Calculated properties

According to r2SCAN+rVV10, the etch step CHF3(g) → CF2 (near the surface, with no covalent bond to it) + F (on 1 Sn) + H (on 1 O) (CHF3 breaking its C-F bond) on bare rutile SnO₂(110) slab (1.29 nm² slab model) (remark: sensitive to the slab's thickness; charges from the smooth valence density) has a total Bader charge of the gas-derived atoms at the transition state of -0.02 e.
At the transition-state theory on rev-vdW-DF2//r2SCAN+rVV10 level, the reaction C2F3O2* → C2F3O* + O* at a full inhibitor layer of CF3COOH (bound by CF3COOH → C2O2F3* + ½ H2; 6.3 per nm²) on clean Ru(0001) surface (slab cell with a surface area of 1.57 nm²) (remark: r2SCAN+rVV10 missed its lab check on layers' densities and losses) shows an Arrhenius Ea,fwd at 250 °C of 1.22 eV, a log10 of the forward rate constant in s⁻¹ at 250 °C of 1.4 and a log10 of the forward rate per site in s⁻¹ at 250 °C, ignoring the reverse reaction of 1.4.
According to a mean-field microkinetic model on r2SCAN+rVV10//rev-vdW-DF2 (worse than guessing on published processes), thermal ALD of IrSi on Si-terminated IrSi(011) (axes b < a < c) from Ir(EtCp)(cod), then SiH3Cl (doses: 10 Pa for 2 s then 100 Pa for 10 s, with 5 s purges, cod: 1,5-cyclooctadiene) (remark: this model missed its lab check; growth from the precursor alone may be false; the model has no sink for the precursor's carbon, so any that stays limits growth; some by-products' volatility is assumed; no growth of IrSi, with solid SiC favoured; that may be false, as this functional puts deposition too far uphill) has a net Ir gain per ALD cycle at a substrate temperature of 300 °C of 0.00 atoms/nm², a net Si gain per ALD cycle at a substrate temperature of 300 °C of 0.00 atoms/nm², a net Ir gain per ALD cycle at a substrate temperature of 400 °C of 0.00 atoms/nm² and a net Si gain per ALD cycle at a substrate temperature of 400 °C of 0.00 atoms/nm².
At the CCSD(T)//ωB97X-D3(BJ) level, O atom elimination from BOI upon gas-phase electron capture to leave the BI⁻ anion (remark: not checked against measurements) shows a thermochemical threshold Eth(0 K) of 7.81 eV.
According to rev-vdW-DF2//r2SCAN+rVV10, the etch step *Hf + *OH + HBr(g) → *Hf-Br + H2O(g) (HBr turning OH into H2O; once the site has reacted with 1 HBr) on bare monoclinic HfO2(-111) (1.31 nm² cell) (remark: not checked against measurements; other bonds change too) has a max_(i<j) (Ej − Ei) along the reaction path, including desorption of 0.61 eV.
According to RPBE//r2SCAN+rVV10, the reaction O-WCl4* + H2O → O-WCl3(OH)* + HCl (co-reactant's ligand exchange; following O-H* + WCl5 → O-WCl4* + HCl; the grafted W is bonded to one O and one OH of the surface) on alpha-cristobalite SiO₂ (101) surface, single silanol coverage 4.9 /nm² (lateral cell area of 1.63 nm²) (remark: not checked against measurements) has an adsorption energy prior to reaction, negative for binding of -0.98 eV, an energy change on going from the separated reactants to the separated products of -0.29 eV, an E_rxn at the most stable site found (separated products vs. separated reactants) of -0.18 eV, an E(adsorbed products) − E(separated reactants), before desorption of -0.02 eV and an E_des (product) of -0.27 eV.
According to r2SCAN+rVV10 with PBEsol's Born charges and ε∞, rutile TiO2 with 1 Al for Ti and 1 Ta for Ti in 8 formula units (lowest arrangement found, (101) film clamped to the lattice of RuO2, space group P1, the ideal rutile cell's axes, single domain at 0 K and fixed strain) (remark: this method missed its lab check; for one orientation of the dopants; r2SCAN+rVV10 missed a lab check of how strain shifts anatase's soft mode; undoped rutile TiO2 comes out much too soft) has an induced polarization along the film normal at E = 1 MV/cm (softer bias polarity) of 9.65 μC/cm² and an energy-storage density W at 1 MV/cm normal to the film in the softer sense of 4.86 J/cm³.
At the PBE0-D3(BJ)/SMD//B3LYP-D4 level, the aqueous oxidation of the Ge-Si bond of Ge(SiH3)(OH)2-SiH3 (a cluster model of SiGe) by H2O2 with F⁻ (3 further explicit waters, etchant at 1 mol/L, its parts already together, multistep oxidation) (remark: this method missed its lab check; ωB97M-V's barriers for Ge and SiGe are far above those from measured etch rates) shows a ΔG‡ at 25 °C (maximum rise in G from the reactants or any prior minimum) of 67.1 kJ mol⁻¹ and a log10 of the Eyring rate constant per bond (s⁻¹) at 25 °C and 1 M preassociated etchant of 1.0.
At the ωB97M-V//r2SCAN+rVV10 level, the ligand transfer F* + SiCl4 → Cl* + SiFCl3, which hands Cl to a top Al atom (originally bonded to 3 O and 3 F) on F-terminated α-Al₂O₃(0001) (15.3 F/nm²) (A = 1.37 nm² per surface cell) (remark: not checked against measurements; a surface atom is also pulled from its site) shows an energy of the adsorbed products relative to the separated reactants, before desorption of 1.73 eV.
According to CCSD(T)//PBE0-D3(BJ), the gas-phase reaction AlMeF2 → AlF2 + Me (remark: not checked against measurements) has a bond dissociation enthalpy, ΔH_298 of 353.9 kJ mol⁻¹.
At the dielectric-dependent range-separated hybrid r2SCAN level, N₂ substituting for S in freestanding monolayer 2H-WS₂ (remark: the same atoms are lower as another defect; such values missed their lab check) shows a (0/+) CTL above the VBM of 0.42 eV, a (0/+) CTL below the CBM of 2.51 eV, a vacuum-referenced (+1/0) charge transition level of -6.01 eV, a (−/0) CTL above the VBM of 2.71 eV, a (−/0) CTL below the CBM of 0.21 eV and a vacuum-referenced (0/-1) charge transition level of -3.72 eV.
At the rev-vdW-DF2 level, the band of the N-H stretch of hydrogen-bonded NH bonded to three Al (one mode per cell) at the reacting site after the step N-H* + Hf(NEtMe)4 → N-Hf(NEtMe)3* + HNEtMe on AlN(10-10), with one NH2 on each top Al and one H on each top N (0.9 nm² cell) (remark: the product may have lower forms) shows a harmonic vibrational frequency of 3063 1/cm.
At the CCSD(T)-corrected RPA+rSE//r2SCAN+rVV10 level, HfCl4 adsorbed on amorphous Si3N4 with 4.3 F and 4.3 NH per nm² (coverage 0.86 per nm², intact) (remark: not checked against measurements; one small patch, and a learned potential made the glass; the surface is metastable, as it has a lower form) shows an adsorbate binding energy Eb (more negative = stronger binding) of -0.97 eV.
According to r²SCAN, monoclinic (P21/c) HfO2 with Lu on 6.25% of the cation sites and compensating vacancies on 1.56% of the O sites (stress-free, one quasi-random Hf30Lu2O63 cell) has an εr^S (static, mean) of 17.4, a lowest eigenvalue of the clamped static dielectric tensor of 14.5, an intermediate principal clamped static permittivity ε^S of 18.1 and a maximum principal value of the clamped static dielectric tensor (constant strain) of 19.5.
According to r2SCAN+rVV10, the reaction Al-O + HF → Al-F + H-O of one molecule with one Al-O bond in amorphous Al₂SiO₅ network (at one 1.72 Å bond picked for a low transition state, with the attacked Al bonded to 4 O, and the leaving O to 1 Si and 1 Al at an angle of 121° to the bond, with the molecule beside it, before it reacts) (remark: a learned potential made the glass) has an internuclear distance r between the attacked aluminum and the leaving oxygen of 1.76 Å, an Al–F distance (attacked atom to the molecule's F) of 2.16 Å, a d(F_molecule–H_transferred) of 0.99 Å and a distance of the transferred hydrogen atom from the leaving oxygen atom of 1.62 Å.
At the B2GP-PLYP-D3(BJ)//ωB97X-D3(BJ) level, the gas-phase ion-pair formation e⁻ + NsBu2 → CH3CH2CHNCH(CH3)CH2CH3⁺ + CH3⁻ + e⁻ (parent molecule: di-sec-butylaminyl radical) (remark: not checked against measurements) shows a thermochemical threshold Eth(0 K) of 9.11 eV.
According to GGA-PBEsol, 4H-CdSnO₃ (cell relaxed at zero pressure) (remark: not checked against measurements; the 4H hexagonal cell's phonons weren't tested) has an E − E_perovskite of 276.9 meV per formula unit.
At the harmonic transition-state theory on r2SCAN+rVV10//rev-vdW-DF2 level, loss of one H atom from adsorbed SiH₃N(CH₃)₂ to the surface, forming SiH₂N(CH₃)₂* and H*, on Si-terminated Mo₅Si₃(110) (remark: the same calculation in rev-vdW-DF2 missed its lab check on barriers; no saddle was found on the path) shows a log10 of the forward rate constant in s⁻¹ at 200 °C of 13.0, a log10 of the forward rate constant in s⁻¹ at 300 °C of 13.0, a log10 of the forward rate constant in s⁻¹ at 400 °C of 13.1, a 300 °C reverse rate constant per site at unit coverages, log10(k/s⁻¹) of 7.1 and a log10 γ at 300 °C, γ = reaction probability per gas-surface collision of 0.0.
At the rev-vdW-DF2 level, the transition state for diffusion of N into the stepped Ir(211) surface (N coverage 1.4 atoms/nm², between the most stable subsurface sites at depths of up to 2.15 Å and 2.15–4.3 Å) shows a N z-coordinate relative to the top atoms of the clean slab (positive towards vacuum) of -3.06 Å, a shortest N–Ir distance of 1.85 Å and a q_Bader(N) of -0.80 e.
According to PBEsol on r2SCAN+rVV10 geometries, W on the Ti site at the 180° ferroelectric domain wall on the (100) plane in tetragonal BaTiO₃ (strained to match SrTiO₃ in a and b, defect carrying charge +2 at (0.5, 0.5, 0.5) in units of the non-polar parent's lattice vectors, sheet density of one defect per 65 Å² of wall, wall translated with a flat profile) (remark: not checked against measurements; uncorrected for its images' field, which can attract the wall) has an Ea for the wall step through the defect, easier direction of 0.254 eV, an energy barrier for the DW to step through the point defect, hard direction of motion of 0.254 eV, an Ea for domain-wall motion past the defect (overall, easy direction) of 0.310 eV and a highest overall energy barrier for domain-wall motion past the defect in the harder direction of 0.310 eV.
According to r2SCAN+rVV10//rev-vdW-DF2, cyclo[CH(SiCl)CHCHCHCH] adsorbed on Mo/Si-terminated tetragonal MoSi2(110) (remark: the same calculation in rev-vdW-DF2 missed its lab check) has a formation energy (gas-phase reference states: HCl, SiH₄, CH₄, H₂) of 3.72 eV.
According to rev-vdW-DF2, the reaction HCl* → Cl* + H* on Si-terminated C54-TiSi2(111) precovered with 8.8 Si per nm² (lateral cell area: 1.36 nm²) (remark: not checked against measurements) has a reaction energy at infinite separation of the adsorbed species of -0.95 eV.
At the r2SCAN with semicore states level, an O atom (bonded to 1 In and 3 Zn at 2.02 to 2.17 Å) (the higher in coupling of 2 such) in amorphous In-Zn-O with In:Zn = 1:3 (defect-free, melt-quenched sample 4) (remark: such values missed their lab check; a learned potential made the glass) shows a C_Q(¹⁷O) of 3.29 MHz.
According to PBEsol on r2SCAN+rVV10 geometries, a free-standing ZrO₂ slab (parent phase: polar orthorhombic Pca21, orientation: (011), cation layers: 8) (polar axis c, in-plane lattice relaxed, with areas as cut, with 1 × (OH⁻ added on the positive face and H⁺ added on the negative face) per 38 Å² cell) (remark: not checked against measurements; rough, as the bare film leaves this phase) has an energy of reaction of the pristine film with H₂O, per charge pair formed on its faces (negative if exothermic) of 0.590 eV.